Within PBE, the (001) surface of MoP4 (C2/c) (8.2 Å film) is found to have a mean distance to the nearest neighbour of 2.237 Å, a distance between the film's outermost nuclei of 6.517 Å and a shortest distance between two atoms of 2.202 Å.